DFT results

Within r2SCAN with HSE06 band edges, a lead dopant on a bismuth site (Pb_Bi) in Aurivillius-phase strontium bismuth tantalate (Cmc2_1, no. 36) (dopant-favourable growth limit, (Δμ_Pb, Δμ_Bi) = (-1.39, -1.67) eV with respect to the elements) (remark: not checked against measurements) is found to have a ΔEf(q = -1) with the Fermi energy at the VBM of 2.18 eV and a defect formation energy at mid-gap of 0.29 eV.
Within r2SCAN with HSE06 band edges, Cu on Y's site in YAl3N4 (Cm) (an ordered alloy, in the growth that favours it most, with chemical potentials relative to the elements of 0 eV for Cu and -2.89 eV for Y) (remark: not converged with the cell's size; the host itself is unstable; the chemical potentials are unsure; an unsure finite-size correction; not checked against measurements) is found to have a ΔEf(q = +4) with the Fermi energy at the VBM of -1.41 eV.
Within r2SCAN with HSE06 band edges, substitutional beryllium (Be_C) in carbon (Fd-3m, no. 227) (dopant-favourable growth limit, (Δμ_Be, Δμ_C) = (-0.48, 0.12) eV with respect to the elements) (remark: an unsure finite-size correction; not checked against measurements) is found to have a ΔEf(q = -2) with the Fermi energy at the VBM of 9.58 eV and a defect formation energy at mid-gap of 4.29 eV.
A titanium interstitial defect (Ti_i) in rock-salt magnesium oxide (at the chemical-potential limit giving the lowest formation energy, Δμ(Ti) = -0.07 eV (elemental reference)) was studied in r2SCAN with HSE06 band edges (remark: a lower state may be missing; an unsure finite-size correction; not checked against measurements), where its ΔEf(q = +3) with the Fermi energy at the VBM equals -2.76 eV and its defect formation energy at mid-gap equals 7.05 eV.
A sodium dopant on an indium site (Na_In) in bixbyite indium oxide (Ia-3, no. 206) (Wyckoff position 24d, 6-fold coordinated by O, mean distance 2.19 Å, chemical potentials at the lowest formation energy: Δμ(Na) = -2.34 eV, Δμ(In) = -2.98 eV (referenced to the elements)) was studied in r2SCAN with HSE06 band edges (remark: not checked against measurements), where its ΔEf(q = 0) with the Fermi energy at the VBM equals 3.61 eV, its ΔEf(q = -2) with the Fermi energy at the VBM equals 6.64 eV and its defect formation energy at mid-gap equals 3.61 eV.
Within r2SCAN with HSE06 band edges + a hydrogenic model with r2SCAN's band mass, a zinc interstitial defect (Zn_i) in tantalum(V) nitride (Cmcm, no. 63) (at the chemical-potential limit giving the lowest formation energy, Δμ(Zn) = 0 eV (elemental reference)) (remark: a lower state may be missing; not checked against measurements) is found to have a ΔEf(q = +1) with the Fermi energy at the VBM of -0.22 eV and a ΔEf(q = 0) with the Fermi energy at the VBM of 2.04 eV.
Substitutional vanadium in diamond cubic silicon (Fd-3m, no. 227) (dopant-favourable growth limit, (Δμ_V, Δμ_Si) = (-1.39, 0) eV with respect to the elements) was studied in r2SCAN with HSE06 band edges (remark: not checked against measurements), where its ΔEf(q = +1) with the Fermi energy at the VBM equals 3.97 eV, its ΔEf(q = -1) with the Fermi energy at the VBM equals 4.45 eV and its defect formation energy at mid-gap equals 3.88 eV.
An arsenic dopant on a beryllium site (As_Be) in wurtzite beryllium oxide (Δμi = 0 for all elements, relative to the elemental phases) was studied in HSE06 (remark: not checked against measurements), where its ΔEf(q = -3) with the Fermi energy at the VBM equals 30.78 eV.
Sn on Y's site in YAG (Y3Al5O12) (Ia-3d) (in the growth that favours it most, with chemical potentials relative to the elements of 0 eV for Sn and -5.87 eV for Y) was studied in r2SCAN with HSE06 band edges (remark: not checked against measurements), where its ΔEf(q = +1) with the Fermi energy at the VBM equals -2.30 eV, its ΔEf(q = 0) with the Fermi energy at the VBM equals 1.75 eV, its ΔEf(q = -1) with the Fermi energy at the VBM equals 5.66 eV and its defect formation energy at mid-gap equals 0.83 eV.
Within r2SCAN+rVV10 with HSE06 band edges, Mn on Ga's site in zinc-blende GaSb (F-43m) (in the growth that favours it most, with chemical potentials relative to the elements of -0.38 eV for Mn and -0.19 eV for Ga) (remark: an unsure finite-size correction; the defect may not keep this charge in a larger cell; not checked against measurements) is found to have a ΔEf(q = -2) with the Fermi energy at the VBM of 2.92 eV.
A sodium interstitial defect (Na_i) in zinc-blende aluminum phosphide (at the chemical-potential limit giving the lowest formation energy, Δμ(Na) = -0.32 eV (elemental reference)) was studied in r2SCAN with HSE06 band edges + a hydrogenic model with r2SCAN's band mass (remark: a lower state may be missing; not checked against measurements), where its ΔEf(q = 0) with the Fermi energy at the VBM equals 2.39 eV.
Within r2SCAN with HSE06 band edges, an arsenic dopant on a fluorine site (As_F) in rutile magnesium fluoride (dopant-favourable growth limit, (Δμ_As, Δμ_F) = (-0.06, -5.12) eV with respect to the elements) (remark: an unsure finite-size correction; not checked against measurements) is found to have a ΔEf(q = +3) with the Fermi energy at the VBM of -7.71 eV and a ΔEf(q = +2) with the Fermi energy at the VBM of -4.38 eV.
Within r2SCAN with HSE06 band edges, copper at the boron position in c-boron nitride (at the chemical-potential limit giving the lowest formation energy, Δμ(Cu) = 0 eV, Δμ(B) = -1.6 eV (elemental references)) (remark: not converged with the cell's size; not checked against measurements) is found to have a ΔEf(q = +2) with the Fermi energy at the VBM of 5.96 eV, a ΔEf(q = +1) with the Fermi energy at the VBM of 5.64 eV, a ΔEf(q = 0) with the Fermi energy at the VBM of 6.80 eV, a ΔEf(q = -1) with the Fermi energy at the VBM of 9.13 eV, a ΔEf(q = -2) with the Fermi energy at the VBM of 12.98 eV and a defect formation energy at mid-gap of 6.24 eV.
Within r2SCAN with HSE06 band edges, a boron dopant on a nitrogen site (B_N) in sinoite (disilicon dinitride oxide) (dopant-favourable growth limit, (Δμ_B, Δμ_N) = (-0.45, -2.3) eV with respect to the elements) (remark: not checked against measurements) is found to have a ΔEf(q = +2) with the Fermi energy at the VBM of 2.40 eV, a ΔEf(q = +1) with the Fermi energy at the VBM of 3.02 eV, a ΔEf(q = 0) with the Fermi energy at the VBM of 3.68 eV, a ΔEf(q = -1) with the Fermi energy at the VBM of 6.83 eV, a ΔEf(q = -2) with the Fermi energy at the VBM of 12.03 eV and a defect formation energy at mid-gap of 3.53 eV.
Within HSE06, an iridium dopant on an aluminum site (Ir_Al) in CuAu-I Ga0.5Al0.5As (ordered structure, atoms exchanged with the bulk elements) (remark: a hybrid suits this metal reservoir poorly; not checked against measurements) is found to have a ΔEf(q = +2) with the Fermi energy at the VBM of 1.87 eV and a ΔEf(q = -1) with the Fermi energy at the VBM of 3.80 eV.
A gold interstitial defect (Au_i) in monoclinic gallium oxide (at the chemical-potential limit giving the lowest formation energy, Δμ(Au) = 0 eV (elemental reference)) was studied in r2SCAN with HSE06 band edges (remark: a lower state may be missing; an unsure finite-size correction; not checked against measurements), where its ΔEf(q = +3) with the Fermi energy at the VBM equals -0.30 eV.
Within HSE06, a boron dopant on an oxygen site (B_O) in sapphire (alumina) (Δμi = 0 for all elements, relative to the elemental phases) (remark: not checked against measurements) is found to have a ΔEf(q = -1) with the Fermi energy at the VBM of 16.41 eV, a ΔEf(q = -2) with the Fermi energy at the VBM of 22.56 eV and a ΔEf(q = -3) with the Fermi energy at the VBM of 30.07 eV.
A carbon interstitial defect (C_i) in 2H-tungsten diselenide (at the chemical-potential limit giving the lowest formation energy, Δμ(C) = 0 eV (elemental reference)) was studied in r2SCAN+rVV10 with HSE06 band edges (remark: a lower state may be missing; not checked against measurements), where its ΔEf(q = +2) with the Fermi energy at the VBM equals 4.10 eV, its ΔEf(q = +1) with the Fermi energy at the VBM equals 3.51 eV, its ΔEf(q = 0) with the Fermi energy at the VBM equals 3.51 eV, its ΔEf(q = -1) with the Fermi energy at the VBM equals 4.26 eV, its ΔEf(q = -2) with the Fermi energy at the VBM equals 5.36 eV and its defect formation energy at mid-gap equals 3.51 eV.
Within r2SCAN with HSE06 band edges, a fluorine dopant on an oxygen site (F_O) in rutile tin dioxide (P4_2/mnm, no. 136) (dopant-favourable growth limit, (Δμ_F, Δμ_O) = (-3.61, -2.81) eV with respect to the elements) (remark: not checked against measurements) is found to have a ΔEf(q = +1) with the Fermi energy at the VBM of -2.47 eV and a defect formation energy at mid-gap of -1.05 eV.
Within r2SCAN with HSE06 band edges + a polaron self-interaction correction, a gallium dopant on a hafnium site (Ga_Hf) in hafnium silicate (I4_1/amd, no. 141) (dopant-favourable growth limit, (Δμ_Ga, Δμ_Hf) = (-3.57, -9.45) eV with respect to the elements) (remark: not checked against measurements) is found to have a ΔEf(q = 0) with the Fermi energy at the VBM of 3.33 eV.
P on O's site in tetragonal PbTiO3 (P4mm) (on the 1b site with 1 Ti neighbours at a mean 1.76 Å, in the growth that favours it most, with chemical potentials relative to the elements of -2.64 eV for P and -2.69 eV for O) was studied in r2SCAN with HSE06 band edges (remark: not checked against measurements), where its ΔEf(q = +3) with the Fermi energy at the VBM equals 1.66 eV, its ΔEf(q = +2) with the Fermi energy at the VBM equals 2.94 eV, its ΔEf(q = +1) with the Fermi energy at the VBM equals 4.54 eV, its ΔEf(q = 0) with the Fermi energy at the VBM equals 5.85 eV and its ΔEf(q = -1) with the Fermi energy at the VBM equals 7.19 eV.
A tellurium dopant on a sulfur site (Te_S) in 3R-molybdenum disulfide (R3m, no. 160) (substitutional 3a site bonded to 3 Mo, mean bond length at the site 2.40 Å, chemical-potential limit that minimises the formation energy, μ_Te − μ_Te(elemental) = -0.35 eV, μ_S − μ_S(elemental) = -1.38 eV) was studied in r2SCAN+rVV10 with HSE06 band edges (remark: not converged with the cell's size; not checked against measurements), where its ΔEf(q = 0) with the Fermi energy at the VBM equals 0.22 eV and its defect formation energy at mid-gap equals 0.22 eV.
A silicon dopant on a tin site (Si_Sn) in alpha-tin monoxide (dopant-favourable growth limit, (Δμ_Si, Δμ_Sn) = (-3.29, 0) eV with respect to the elements) was studied in r2SCAN+rVV10 with HSE06 band edges (remark: an unsure finite-size correction; not checked against measurements), where its ΔEf(q = +2) with the Fermi energy at the VBM equals 3.27 eV, its ΔEf(q = +1) with the Fermi energy at the VBM equals 3.21 eV and its defect formation energy at mid-gap equals 3.34 eV.
Within r2SCAN with HSE06 band edges, an antimony dopant on an aluminum site (Sb_Al) in zinc-blende aluminum arsenide (F-43m, no. 216) (dopant-favourable growth limit, (Δμ_Sb, Δμ_Al) = (0, -1.25) eV with respect to the elements) (remark: not checked against measurements) is found to have a ΔEf(q = +2) with the Fermi energy at the VBM of -0.48 eV, a ΔEf(q = +1) with the Fermi energy at the VBM of 0.41 eV, a ΔEf(q = 0) with the Fermi energy at the VBM of 1.82 eV, a ΔEf(q = -1) with the Fermi energy at the VBM of 3.98 eV, a ΔEf(q = -2) with the Fermi energy at the VBM of 6.58 eV and a defect formation energy at mid-gap of 1.46 eV.